First-principles data

Within r2SCAN, MgAl₂₈O₄₂ (P3) is found to have a density of 3.85 g/cm³, an energy above competing phases of 76 meV/atom and a cohesive energy of 6.32 eV/atom.
Within r2SCAN, NaCdInI₄ (Pnma) is found to have a density of 4.81 g/cm³, an energy above competing phases of 20 meV/atom and a cohesive energy of 2.24 eV/atom.
Ba₆Ti₄O₁₃(O₂) (Pmma) was studied in r2SCAN+rVV10, where its density equals 6.02 g/cm³ and its cohesive energy equals 6.31 eV/atom.
Within r2SCAN, RaBa12O6(O2)7 (I4/mmm) is found to have a density of 5.96 g/cm³, an energy above competing phases of 10 meV/atom and a cohesive energy of 4.82 eV/atom.
Ti₇In₂Ga₂B₈ (Pmn2₁) was studied in PBEsol, where its density equals 5.74 g/cm³, its energy above competing phases equals 33 meV/atom and its states at Fermi level equals 0.32 per eV per atom.
Within r2SCAN, Ni8Cu6Sb5 (I-4) is found to have a density of 9.39 g/cm³, an energy above competing phases of 76 meV/atom, a cohesive energy of 3.92 eV/atom and a states at Fermi level of 0.40 per eV per atom.
ordered Mg₀.₂₅Cd₀.₇₅Te (P-43m) was studied in r2SCAN+rVV10, where its density equals 5.28 g/cm³, its energy above competing phases equals 2 meV/atom and its cohesive energy equals 2.62 eV/atom.
Within r2SCAN+rVV10, Cr₂HfO₈ (P-3m1) is found to have a density of 4.54 g/cm³, an energy above competing phases of -16 meV/atom and a cohesive energy of 5.67 eV/atom.
K2TiGeSi2O9 (P21/m) was studied in r2SCAN+U, where its density equals 3.25 g/cm³.
Within r2SCAN, NiCu₁₇P₉ (I-4m2) is found to have a density of 6.53 g/cm³, an energy above competing phases of 6 meV/atom, a cohesive energy of 3.89 eV/atom and a states at Fermi level of 0.40 per eV per atom.
Experimentally, LiTaO3 (R3c) has a density of 7.45 g/cm³ (trigonal, single crystal, 298 K). ferroelectric lithium tantalate was studied in r2SCAN+rVV10, where its density equals 7.53 g/cm³, its energy above competing phases equals -38 meV/atom and its cohesive energy equals 6.66 eV/atom.
Within r2SCAN, LuPa₃N₄ (R-3m) is found to have a density of 13.10 g/cm³, an energy above competing phases of 32 meV/atom, a cohesive energy of 7.15 eV/atom and a states at Fermi level of 0.54 per eV per atom.
IrTe (P-3m1) was studied in r2SCAN+D4, where its density equals 11.26 g/cm³ and its states at Fermi level equals 0.691 per eV per atom.
alpha-BaZr(PO₄)₂ (C2/m) was studied in r2SCAN, where its density equals 3.85 g/cm³ and its cohesive energy equals 6.18 eV/atom.
Within r2SCAN+U, Mn2O(AsO4) (Pnnm) is found to have a density of 3.94 g/cm³ and an energy above competing phases of -6 meV/atom.
Within r2SCAN+U, SrMn₄(PO₄)₆ (P2₁) is found to have a density of 3.37 g/cm³ and an energy above competing phases of 46 meV/atom.